Computed values

harmonic transition-state theory on optB88-vdW//rev-vdW-DF2 predicts that *BCl2 → *BCl + *Cl over Mo(110) (remark: the same calculation in rev-vdW-DF2 missed its lab check on barriers) has a log10 of the forward rate constant in s⁻¹ (200 °C) of 12.4, a log10 of the forward rate constant in s⁻¹ (300 °C) of 12.4, a log10 of the forward rate constant in s⁻¹ (400 °C) of 12.5 and a log10 of the backward rate constant in s⁻¹ (300 °C, per site at unit coverages) of 1.8. LAK on r²SCAN geometries predicts that an In atom (bonded to 6 O; 3.37 Å from the defect) at interstitial H (charge +1; as a hydroxyl; nearest metals Ga at 2.4 Å, Ga at 2.7 Å, In at 2.7 Å, Zn at 2.8 Å and Ga at 2.9 Å) in amorphous In-Ga-Zn-O (In:Ga:Zn = 2:3:1) (remark: such values missed their lab check, which had only other elements; a learned potential made the glass) has a quadrupole coupling C_Q of ¹¹⁵In of 108 MHz. ωB97X-D3(BJ) gives the product complex (PC) for the ligand exchange Ga(C2H5)3(g) + SiH2Cl2(g) → Ga(C2H5)2Cl(g) + SiH2ClCH2CH3(g) (in the singlet electronic state) an entropy at 298 K and 1 bar relative to the separated reactants of -166.9 J/(mol K), a Ga-Cl distance (additional bond between the two reactants) of 2.68 Å, a Ga-Cl Mayer bond order (additional bond between the two reactants) of 0.22 and a total Hirshfeld charge on the first reactant's atoms of 0.08 e. DFT (PBEsol) predicts that atomic nitrogen adsorbed on the (100) surface of Cu [Fm-3m] (unreconstructed, with the step along [011], on the vicinal (9 -1 1) surface with terraces 11.4 Å wide, one N per 7.6 Å of step, with N in the terrace's middle, bonded to 4 Cu of the terrace and 1 Cu beneath the surface) has a height above the unrelaxed terrace of 0.48 Å and a shortest N-Cu distance of 1.89 Å.